{"compound": "hexagonal Nb₅N₆ (101̄0)/WC-type MoP (101̄0) interface", "method": "r2SCAN+rVV10", "work of separation [J m-2]": 3.30, "shortest interatomic distance across the interface [Å]": 2.48, "work function difference (Nb₅N₆ minus MoP) [eV]": -1.82}
{"compound": "P-4m2 Si3Ge(112) [diamond structure (110)] on R3m MoS2(0001)", "method": "r2SCAN+rVV10", "work of separation [J m-2]": 0.27, "shortest interatomic distance across the interface [Å]": 2.49, "interfacial dipole [eV]": -0.23}
{"compound": "P42/mnm ZnSb2O6(100) on P2/c NiWO4(010)", "method": "r2SCAN+rVV10", "work of separation [J m-2]": 0.83, "shortest interatomic distance across the interface [Å]": 1.93, "interfacial dipole [eV]": 0.83}
{"compound": "Sn (100)/BaF₂ (111) stack", "method": "r2SCAN+rVV10", "remark": "this method failed a lab check: a work of adhesion's change between two substrates", "work of separation [J m-2]": 0.33, "W_ad (capped at 2γ_metal) [J m-2]": 0.33, "wetting angle [deg]": 116}
{"compound": "Cd (0001)/TiSi (210) stack", "method": "r2SCAN+rVV10", "work of separation [J m-2]": 1.30, "W_ad (capped at 2γ_metal) [J m-2]": 0.92, "wetting angle [deg]": 0, "vertical distance across the interface [Å]": 2.35}
{"compound": "Ag (111)/GaPO₄ (011̄2) stack", "method": "r2SCAN+rVV10", "remark": "this method failed a lab check: a work of adhesion's change between two substrates", "work of separation [J m-2]": 0.71, "W_ad (capped at 2γ_metal) [J m-2]": 0.71, "wetting angle [deg]": 115}
{"compound": "cubic AlP (100)/rock-salt LuN (100) interface", "method": "r2SCAN+rVV10", "work of separation [J m-2]": 1.63, "shortest interatomic distance across the interface [Å]": 1.91, "interfacial dipole [eV]": 1.89}
{"compound": "monoclinic Hf₂Te (001)/hexagonal Be (101̄0) interface", "method": "r2SCAN+rVV10", "work of separation [J m-2]": 1.87, "shortest interatomic distance across the interface [Å]": 2.45, "work function difference (Hf₂Te minus Be) [eV]": -1.15}
{"compound": "stannite Ag₂ZnSnS₄ (110)/defect chalcopyrite ZnAl₂Te₄ (100) interface", "method": "r2SCAN+rVV10", "work of separation [J m-2]": 0.21, "shortest interatomic distance across the interface [Å]": 2.27, "interfacial dipole [eV]": 0.42}
{"compound": "Al(111) on TaN(10−11) (ε-TaN structure)", "method": "r2SCAN+rVV10", "remark": "this method failed its lab check", "work of separation [J m-2]": 2.63, "W_ad (capped at 2γ_metal) [J m-2]": 2.06, "wetting angle [deg]": 0}
{"compound": "tetragonal WB (001)/β-W (100) interface", "method": "r2SCAN+rVV10", "work of separation [J m-2]": 6.16, "shortest interatomic distance across the interface [Å]": 2.26, "work function difference (WB minus W) [eV]": -0.46}
{"compound": "tetragonal SrGa₄ (101)/trigonal Ge₂Sb₂Te₅ (0001) interface", "method": "r2SCAN+rVV10", "remark": "this method failed a lab check: work of separation", "work of separation [J m-2]": 0.89}
{"compound": "fluorite-type HgF₂ (100)/rhombohedral CaCN₂ (011̄2) interface", "method": "r2SCAN+rVV10", "work of separation [J m-2]": 1.18, "shortest interatomic distance across the interface [Å]": 2.13, "interfacial dipole [eV]": 2.30}
{"compound": "orthorhombic YF₃ (101)/tetragonal TlInSe₂ (100) interface", "method": "r2SCAN+rVV10", "work of separation [J m-2]": 0.53, "shortest interatomic distance across the interface [Å]": 2.84, "interfacial dipole [eV]": -0.57}
{"compound": "tetragonal BaTe₂ (100)/stannite Cu₂CdSnTe₄ (101) interface", "method": "r2SCAN+rVV10", "work of separation [J m-2]": 0.71, "shortest interatomic distance across the interface [Å]": 2.84, "interfacial dipole [eV]": -0.75}
{"compound": "rhombohedral Sb (0001)/orthorhombic Ca₂SnO₄ (010) interface", "method": "r2SCAN+rVV10", "remark": "this method failed a lab check: work of separation", "work of separation [J m-2]": 0.53}
{"compound": "orthorhombic YF₃ (101)/rhombohedral InSe (0001) interface", "method": "r2SCAN+rVV10", "work of separation [J m-2]": 0.31, "shortest interatomic distance across the interface [Å]": 2.86, "interfacial dipole [eV]": 0.31}
{"compound": "rock-salt ErAs (100)/tetragonal AlInP₂ (001) [zincblende (100)] interface", "method": "r2SCAN+rVV10", "remark": "this method failed a lab check: work of separation", "work of separation [J m-2]": 1.30}
{"compound": "cubic HfO₂ (110)/orthorhombic YF₃ (010) interface", "method": "r2SCAN+rVV10", "work of separation [J m-2]": 1.33, "shortest interatomic distance across the interface [Å]": 2.04, "interfacial dipole [eV]": -0.67}
{"compound": "tetragonal Ti₂N (210)/cubic AlAs (110) interface", "method": "r2SCAN+rVV10", "remark": "this method failed a lab check: work of separation", "work of separation [J m-2]": 2.41}
{"compound": "hexagonal CrSb (0001)/rhombohedral UO₂F₂ (0001) interface", "method": "r2SCAN+rVV10", "remark": "this method failed a lab check: work of separation", "work of separation [J m-2]": 1.74}
{"compound": "Im-3m Fe(110) on C2/m TaAs2(20-1)", "method": "r2SCAN+rVV10", "work of separation [J m-2]": 3.50, "shortest interatomic distance across the interface [Å]": 2.31, "work function difference (Fe minus TaAs₂) [eV]": -0.17}
{"compound": "orthorhombic SiS₂ (010)/tetragonal AlInP₂ (001) [zincblende (100)] interface", "method": "r2SCAN+rVV10", "work of separation [J m-2]": 0.32, "shortest interatomic distance across the interface [Å]": 3.13, "interfacial dipole [eV]": -0.69}
{"compound": "P21/m ZrTe3(001) on Pnnm CrB4(101)", "method": "r2SCAN+rVV10", "work of separation [J m-2]": 0.83, "shortest interatomic distance across the interface [Å]": 2.37, "work function difference (ZrTe₃ minus CrB₄) [eV]": -0.40}
{"compound": "cubic TiRu (110)/pyrochlore La₂Zr₂O₇ (110) interface", "method": "r2SCAN+rVV10", "remark": "this method failed a lab check: work of separation", "work of separation [J m-2]": 1.29}
{"compound": "cubic ZrO₂ (110)/tetragonal SrO₂ (001) interface", "method": "r2SCAN+rVV10", "work of separation [J m-2]": 1.30, "shortest interatomic distance across the interface [Å]": 2.21, "interfacial dipole [eV]": 0.30}
{"compound": "trigonal La₂O₃ (011̄1)/trigonal Ge₂Sb₂Te₅ (0001) interface", "method": "r2SCAN+rVV10", "work of separation [J m-2]": 0.37, "shortest interatomic distance across the interface [Å]": 3.09, "interfacial dipole [eV]": -0.27}
{"compound": "R-3m Pt3Te4(0001) on Pnnm RuAs2(010)", "method": "r2SCAN+rVV10", "remark": "this method failed a lab check: work of separation", "work of separation [J m-2]": 0.65}
{"compound": "NiAl (110)/MoB₂ (011̄2) stack", "method": "r2SCAN+rVV10", "work of separation [J m-2]": 2.88, "W_ad (capped at 2γ_metal) [J m-2]": 2.88, "vertical distance across the interface [Å]": 1.89}
{"compound": "rutile RuO₂ (110)/B2 TiRe (100) interface", "method": "r2SCAN+rVV10", "work of separation [J m-2]": 6.14, "shortest interatomic distance across the interface [Å]": 1.97, "work function difference (RuO₂ minus TiRe) [eV]": 1.97}
{"compound": "rhombohedral Y₂C (0001)/rhombohedral SrCN₂ (011̄2) interface", "method": "r2SCAN+rVV10", "remark": "this method failed a lab check: work of separation", "work of separation [J m-2]": 0.87}
{"compound": "I4/mmm WSi2(001) on C2221 Y3TaO7(010)", "method": "r2SCAN+rVV10", "remark": "this method failed a lab check: work of separation", "work of separation [J m-2]": 1.26}